Calculated properties

Within r2SCAN meta-GGA, Nb at the Σ5 (310)[001] symmetric tilt grain boundary in fcc Ir (substituting on the most compressed Ir site, one solute atom per 0.94 nm²) (remark: this method missed its lab check) is found to have a segregation energy from substitutional solution in bulk iridium (negative when the solute is bound) of -0.34 eV.